Task: estimate the r2SCAN result for amorphous In-Sn-Zn oxide (In:Sn:Zn = 4:1:1) (remark: a learned potential made the glass; not checked against measurements).
Answer: share of Sn atoms with coordination number 4 3 %, share of Sn atoms with coordination number 5 13 % and share of Sn atoms with coordination number 6 83 %